rhombohedral Cd₄ZnTe₅ (cadmium zinc telluride) (R3m, #160) by r2SCAN+rVV10 → ρ 5.75 g cm⁻³, energy relative to the most stable decomposition products 14 meV/atom, cohesion energy 2.46 eV/atom
russellite Bi₂WO₆ by r²SCAN → ρ 9.28 g cm⁻³, energy relative to the most stable decomposition products -44 meV/atom, cohesion energy 5.11 eV/atom [experiment: density 9.5 g/cm³]
tetragonal GeO₂ by r²SCAN → ρ 6.19 g cm⁻³, energy relative to the most stable decomposition products -471 meV/atom, cohesion energy 4.97 eV/atom [experiment: density 6.2777 g/cm³ (rutile, 298 K, X-ray density), cohesive energy 340.9 kcal/mol (rutile)]
tetragonal intermetallic Hf₂Co₂SnBi (P-4m2, #115) by r²SCAN → ρ 11.61 g cm⁻³, energy relative to the most stable decomposition products 36 meV/atom, cohesion energy 4.94 eV/atom, density of states at the Fermi energy 1.01 per eV per atom
monoclinic Mg₂AlF₇ (magnesium aluminum fluoride) (C2/m, #12) by r²SCAN → ρ 2.85 g cm⁻³, energy relative to the most stable decomposition products 79 meV/atom, cohesion energy 5.09 eV/atom
Ge2SbAs3 (Pbam) by r2SCAN+rVV10 → ρ 5.43 g cm⁻³, energy relative to the most stable decomposition products -7 meV/atom, cohesion energy 3.40 eV/atom
Hf4N3Se2 (R-3m) by r²SCAN → ρ 11.03 g cm⁻³, energy relative to the most stable decomposition products 118 meV/atom, cohesion energy 6.66 eV/atom, density of states at the Fermi energy 0.25 per eV per atom
SiTe (P213) by r2SCAN+rVV10 → ρ 5.15 g cm⁻³, energy relative to the most stable decomposition products 342 meV/atom, cohesion energy 3.38 eV/atom
rhombohedral BiInO₃ (bismuth indium oxide) (R3c, #161) by r²SCAN → ρ 8.52 g cm⁻³, energy relative to the most stable decomposition products 31 meV/atom, cohesion energy 4.18 eV/atom
Li2BiSbS4 (R-3m) by r2SCAN+rVV10 → ρ 4.75 g cm⁻³, energy relative to the most stable decomposition products 24 meV/atom, cohesion energy 3.40 eV/atom
Au2InAlTe4 (I222) by r²SCAN → ρ 6.71 g cm⁻³, energy relative to the most stable decomposition products 8 meV/atom, cohesion energy 3.09 eV/atom
hexagonal Nb₂BSe (P6₃/mmc, #194) by PBEsol → ρ 7.74 g cm⁻³, energy relative to the most stable decomposition products 38 meV/atom, density of states at the Fermi energy 0.35 per eV per atom
cubic Tl₃VSe₄ (thallium vanadium selenide) (I-43m, #217) by r²SCAN → ρ 6.79 g cm⁻³, energy relative to the most stable decomposition products -64 meV/atom, cohesion energy 3.29 eV/atom
γ-BiB₃O₆ (P2₁/c, #14) by r²SCAN → ρ 6.12 g cm⁻³, energy relative to the most stable decomposition products 23 meV/atom, cohesion energy 6.07 eV/atom [experiment: BiB3O6 (C2): density 4.9 g/cm³]
tetragonal Nb₁₁Tc₆H (niobium technetium hydride) (I-4m2, #119) by r²SCAN → ρ 9.36 g cm⁻³, energy relative to the most stable decomposition products 32 meV/atom, cohesion energy 6.45 eV/atom, density of states at the Fermi energy 0.45 per eV per atom
orthorhombic Cu₂Ta₄O₁₁ (copper tantalum oxide) (C222₁, #20) by r2SCAN+U → ρ 8.15 g cm⁻³, energy relative to the most stable decomposition products 25 meV/atom
tetragonal Sr₂BiO (strontium bismuth oxide) (P4/nmm, #129) by r²SCAN → ρ 5.82 g cm⁻³, energy relative to the most stable decomposition products 149 meV/atom, cohesion energy 4.03 eV/atom, density of states at the Fermi energy 0.54 per eV per atom
Li4Be3B3 (Im-3m) by r²SCAN → ρ 1.54 g cm⁻³, energy relative to the most stable decomposition products 254 meV/atom, cohesion energy 3.52 eV/atom, density of states at the Fermi energy 0.23 per eV per atom
WOs3B8 (P63/mmc) by r²SCAN → ρ 12.82 g cm⁻³, energy relative to the most stable decomposition products -5 meV/atom, cohesion energy 7.10 eV/atom, density of states at the Fermi energy 0.15 per eV per atom
rhombohedral Sb₄Te₃ (R-3m, #166) by rev-vdW-DF2 → ρ 6.38 g cm⁻³, energy relative to the most stable decomposition products 4 meV/atom, density of states at the Fermi energy 0.03 per eV per atom
orthorhombic LuHf₃C₄ (lutetium hafnium carbide) (Cmmm, #65) by r²SCAN → ρ 12.22 g cm⁻³, cohesion energy 7.62 eV/atom, density of states at the Fermi energy 0.264 per eV per atom
AlVO4 (C2/m) by r²SCAN → ρ 3.71 g cm⁻³, energy relative to the most stable decomposition products 10 meV/atom, cohesion energy 6.11 eV/atom
trigonal MoTe₂ (molybdenum telluride) (P-3m1, #164) by vdW-DF3-opt2 → ρ 7.75 g cm⁻³, energy relative to the most stable decomposition products 56 meV/atom, density of states at the Fermi energy 0.13 per eV per atom [experiment: MoTe2 (hexagonal, P63/mmc): density 7.7 g/cm³ (298 K)]
D019 Mn₃Ge by r²SCAN → ρ 7.22 g cm⁻³, energy relative to the most stable decomposition products 36 meV/atom, cohesion energy 3.51 eV/atom, density of states at the Fermi energy 0.59 per eV per atom